Simulation summary

When the initial uptake of bis(ethylcyclopentadienyl)ruthenium after the inhibitor pyridine (100 Pa; a full layer wherever it stays) on bare Mo(110) vs. methylated amorphous SiO$_2$ standing in for SiOCH, σ(Si-CH$_3$) = 2.8 nm⁻², σ(OH) = 1.4 nm⁻² (precursor at 10 Pa) is calculated with transition-state theory on optB88-vdW//r2SCAN+rVV10 (no better than guessing on published processes) (remark: r2SCAN+rVV10 missed its lab check on sticking probabilities; first steps on ideal surfaces, not a film's selectivity; one patch of a glass that a learned potential made; the slab may have a lower form; this approach missed its lab check on selectivity; uptake on Mo(110) may be too high; uptake on SiOCH may be too high), the log10(R_Mo(110)/R_SiOCH) for uptake at 250 °C is 0.5 and the log10(R_Mo(110)/R_SiOCH) for uptake at 350 °C is -0.4.